BP (space group F-43m), cleavage on the (100) plane, cut between atomic planes 1.13 Å apart, with P outermost on one side and B on the other
functional: DFT (r2SCAN)
remark: not checked against measurements
ideal cleavage strength (rigid separation): 71.5 GPa
opening displacement at peak traction: 0.6 Å

m-zirconium(IV) oxide, Nb-La pair (Nb$_{Zr}$–La$_{Zr}$), minimum-energy configuration at every charge state
functional: DD-r2SCAN
remark: the pair may not be bound; not checked against measurements
transition level ε(1−/2−) measured from the VBM: 5.03 eV
pressure coefficient of ε(-1/-2) − E$_{V}$: 33 meV/GPa
pressure coefficient of the (-1/-2) transition level relative to the conduction band, as depth below the CBM: -32 meV/GPa

pristine (010) facet of Pnma NiSi (smallest lattice constant b), surface Ni atom (bonded to 4 Si, and to Cl and W of the adsorbate; 0.3 Å above the adsorbate-free surface's top heavy atom) beside reacted WCl5 (split into Cl4W (on Ni and Si) and Cl (on Si)), at a coverage of 0.89/nm²
functional: PBEsol ΔSCF on r2SCAN+rVV10 geometries
remark: its lab check passed, but had no case like this; the thin slab distorts; the surface is metastable, as it has a lower form; its calibration, in a metal, may not carry over; other products may be lower
E$_{B}$(Ni 2p3/2) (E$_{F}$ = 0, calibrated to one experimental line): 853.00 eV

theta-aluminum(III) oxide (space group C2/m, #12), H-N pair (H$_{i}$–N$_{O}$), charge +1, spin 1/2, on the O site with 3 Al at a mean 1.79 Å, about C1 symmetry, nucleus: Al with 3 O at 1.75 to 1.79 Å and 1 N at 1.83 Å, 1.83 Å from the atom with the most spin
functional: DD-PBE0 on HSE06 geometries
remark: this charge is never the stable one; the isotropic part lacks core polarization
²⁷Al Fermi contact coupling A$_{iso}$: -34.7 MHz
²⁷Al dipolar hyperfine coupling b (A$_{∥}$ = a$_{iso}$ + 2b): -0.78 MHz

clean (110) surface of molybdenum, band of the symmetric Mo-F stretch of F bonded to three Mo (one mode per cell) at the reacting site after the step WF6 → WF5* + F*, simulation cell of 1.1 nm²
functional: r2SCAN+rVV10
remark: not checked against measurements; the product may have lower forms
out-of-plane IR intensity per cell: 2.1 km/mol

O vacancy with 2 Al substituting for 2 neighboring Hf near the a-HfO$_{2}$/a-SiO$_{2}$ interface, 1.2 Å into the a-HfO$_{2}$ from interface 1
functional: DFT (r2SCAN)
remark: one site in one model; a metastable level in HSE06; the glass itself may hold the carrier; a nearby site is lower; a lower state of another sort isn't counted; involves a charge at which the stack's own anions bond to each other; the same calculation in HSE06 missed its lab check
(+2/+1) charge transition level above the a-HfO$_{2}$ VBM: 0.46 eV

Ge (germanium), N-vacancy complex (V$_{Ge}$–N$_{Ge}$), at the measured lattice, charge 0, spin 1/2, about Cs symmetry, nucleus: Ge with 4 Ge at 2.45 to 2.47 Å, 2.47 Å from the atom with the most spin, mean of 2 alike
functional: hybrid DFT (HSE06)
remark: probably depends on the cell's size; sensitive to the k-mesh; rough, as it's sensitive to the k-mesh; the isotropic part lacks core polarization
⁷³Ge isotropic HF parameter a: -5.84 MHz
b(⁷³Ge) (hyperfine tensor with A∥ = a + 2b): -2.42 MHz

Ga_As centre near the interface of HfO$_{2}$-capped GaAs(110), 1.1 Å into the GaAs from interface 1, the upper (110) face of GaAs against HfO2, at a site bonded to 3 Ga + 1 Hf, Fermi level at the VBM of GaAs, against α-Ga and grey As
functional: HISS
remark: one site in one model; not converged with the cell's size; a hybrid's energy for a metal is a doubtful reference; not checked against measurements
ΔH$_{f}$ (q = -1): 2.96 eV
ΔH$_{f}$ (q = -2): 4.26 eV

HfZrO4 (space group Pc), Sc on Hf's site next to Y on Zr's site, polar orthorhombic phase, Hf and Zr in alternate (001) planes, charge 0, atom: Sc with 7 O at 2.08 to 2.26 Å, part of the defect
functional: r2SCAN ΔSCF
remark: such values missed their lab check, which had only other elements
Sc 2p binding energy minus that of scandium substituting for hafnium in charge state -1: 0.05 eV
initial-state component of the Sc 2p XPS chemical shift, referenced to scandium substituting for hafnium in the -1 charge state: 0.02 eV
core-hole screening contribution to the Sc 2p binding-energy shift with respect to substitutional Sc_Hf with charge -1: 0.03 eV

(110) surface of ZnF$_{2}$, reaction Zn* + THF(g) → Zn(THF)* at a top Zn atom (originally bonded to 5 F), cell area 1.65 nm²
functional: r2SCAN+rVV10
remark: not checked against measurements
ΔE$_{uptake}$ of the ligand: -1.53 eV

2H-molybdenum(IV) selenide (space group P6$_{3}$/mmc, #194), Co interstitial (Co$_{i}$)
functional: DD-RSH-CAM
remark: a lower state may be missing; less sure for a partly filled d or f shell; a charge may not be stable; this method missed its lab check
transition level ε(1+/0) measured from the VBM: 1.15 eV
donor ionization energy (1+/0): 0.24 eV
acceptor ionization energy (0/1−): 1.22 eV
transition level ε(0/1−) measured down from the CBM: 0.16 eV

O vacancy near the interface of amorphous HfO$_{2}$ on single-layer MoS$_{2}$, 4.3 Å from interface 2 on the amorphous HfO$_{2}$ side, site bound to 4 Hf, Fermi energy at the valence band edge of the MoS$_{2}$ monolayer, chemical potential from molecular O$_{2}$
functional: r2SCAN+rVV10
remark: one site in one model; not checked against measurements
ΔH$_{f}$ (q = +1): 3.33 eV

clean (0001) surface of ruthenium, surface Ru atom (bonded to 9 Ru, and to I of the adsorbate; level with the adsorbate-free surface's top heavy atom; one of 8 alike) beside intact adsorbed TiI4, at a coverage of 0.99/nm²
functional: r2SCAN ΔSCF on r2SCAN+rVV10 geometries
remark: its lab check passed, but had no case like this; partly dissociated, with a bond stretched by over 18%; at best metastable, as a reacted form is lower
E$_{B}$(Ru 3d5/2) (E$_{F}$ = 0, calibrated to one experimental line): 279.63 eV
Ru 3d5/2 relative binding energy (substrate line set to zero): -0.36 eV
initial-state term of ΔE$_{B}$(Ru 3d5/2) relative to the substrate line: -0.31 eV
Ru 3d5/2 final-state shift vs. the substrate line: -0.05 eV

reaction Ir(hfac)(CO)2* → Ir(CO)2* + hfac* on Ir(211) precovered with 7.7 CO per nm², 1.82 nm² cell, hfac: hexafluoroacetylacetonate
functional: rev-vdW-DF2
remark: this method missed its lab check on clean surfaces' barriers; only an estimate, as no saddle converged
apparent activation barrier, referenced to the gas-phase reactant: -0.99 eV
transition-state energy relative to that on the clean surface, both referenced to the gas phase: 2.91 eV

adsorbed AlI$_{3}$ on RhAl(110) (mixed Al/Rh termination, I precoverage 4.9 nm⁻²), A = 1.01 nm²
functional: r2SCAN+rVV10//rev-vdW-DF2
remark: the same calculation in rev-vdW-DF2 missed its lab check on clean surfaces; an adsorbed state may be short-lived; it may split as it lands; the clean surface was searched harder than the layer
E$_{ads}$ − E$_{ads}$(clean surface), positive if weaker: 2.71 eV

Al$_{2}$O$_{3}$/GaN(0001), O atom (bonded to 3 Al at 1.72 to 1.87 Å; 3.0 Å from the defect's centre; 2.9 Å into the amorphous Al2O3 from the interface at the Ga face (0001) of GaN) at interstitial H (charge -1; 4.2 Å into the amorphous Al2O3 from the interface at the Ga face (0001) of GaN) in a stack
functional: r2SCAN ΔSCF on HSE06 geometries
remark: atoms' shifts narrowly missed their lab check; one small model of the interface; the glass has partly ordered
defect-induced shift in the O 1s binding energy of the same atom: -0.49 eV

surface reaction CCHCHCHCO_ads → CHCHCHC_ads + CO_ads over Rh(100)
functional: RPBE//rev-vdW-DF2
remark: not checked against measurements
reaction energy at infinite separation of the adsorbed species: -0.93 eV

complex of one sulfur vacancy and 2 fluorine atoms near the interface of amorphous Al$_{2}$O$_{3}$ on single-layer MoS$_{2}$, z = 1.5 Å into the MoS$_{2}$ monolayer, with z = 0 at interface 1
functional: HISS
remark: one site in one model; includes a wider rearrangement of the stack; its depth differs with its charge; not checked against measurements
passivation reaction energy (exothermic negative), exchanging atoms with F$_{2}$ gas molecules, Fermi level at mid-gap of monolayer MoS$_{2}$: -6.42 eV
passivation reaction energy (negative if exothermic) from 2 HF, releasing H2 (Fermi level at mid-gap of monolayer MoS2): -0.34 eV

protolytic elimination of HBr from SiBr$_{3}$I + HI to form SiBr$_{2}$I$_{2}$ in the gas phase
functional: CCSD(T)//ωB97X-D3(BJ)
remark: the same calculation in ωB97M-V missed its lab check on activation energies; its basis overbinds saddles with such heavy atoms, so the barrier is probably too low
enthalpy barrier at 298 K with respect to the free reactants on the singlet potential energy surface: 173.5 kJ mol⁻¹

SrO-terminated tetragonal SrTiO$_{3}$(001), initially bare, with 2.5 O per nm² each replaced by 2 F, reaction O(surface) + 2 HF(g) → 2 F(surface) + H2O(g), cell area 1.21 nm²
functional: RPBE//r2SCAN+rVV10
remark: not checked against measurements
mean ΔE$_{rxn}$ from zero up to this coverage: -2.46 eV
mean reaction energy between 0.8 nm⁻² and this coverage: -2.39 eV

amorphous indium zinc oxide with an atomic In:Zn ratio of 1:3, O atom (bonded to 1 In and 3 Zn; to 4 Zn without the defect; 2.59 Å from the defect) at two interstitial H from a split H2 (charge 0; as one H on metal and a hydroxyl; the metals nearest to either H are Zn at 1.6 Å, Zn at 1.7 Å, Zn at 2.5 Å, Zn at 2.5 Å and In at 2.7 Å)
functional: LAK on r2SCAN geometries
remark: such values missed their lab check; a learned potential made the glass; includes a lasting rearrangement of the glass
oxygen-17 quadrupolar coupling C_Q: 2.80 MHz

AlN (aluminium nitride), Zn-Ti pair (Zn$_{Al}$–Ti$_{Al}$), charge -1, spin 1/2, about Cs symmetry, nucleus: Al with 4 N at 1.87 to 1.91 Å, 3.19 Å from the atom with the most spin, mean of 2 alike
functional: hybrid DFT (HSE06)
remark: the isotropic part lacks core polarization
smallest-magnitude principal value of the ²⁷Al hyperfine tensor: 8.03 MHz
intermediate-magnitude principal value of the ²⁷Al hyperfine tensor: 9.01 MHz
largest-magnitude principal value of the ²⁷Al hyperfine tensor: 11.3 MHz

the gas-phase reaction Al(CH3)I2 → Al(CH3)I + I
functional: a collision-limit estimate on ωB97M(2)//PBE0-D3(BJ) with Lindemann falloff
remark: not checked against measurements
log10 of the upper limit to the rate constant in s⁻¹ at 300 °C in 100 Pa of N$_{2}$: -14.8

Cl/Si(100)-(2×1) at 1 ML, one Cl on every dimer atom, with 6.8 per nm² of the Cl exchanged for F, one impact of a neutral 25 eV Ar atom, straight down the normal, aimed 1.31 Å off the Si atom sitting 2.5 Å below the top and 0.63 Å off the Si atom sitting 3.8 Å below the top, slab at 0 K, at the point of strongest force on the projectile
functional: RPBE on r2SCAN geometries
remark: not checked against measurements; one trajectory, not a mean
potential energy referenced to the undisturbed surface and a distant projectile: 10.71 eV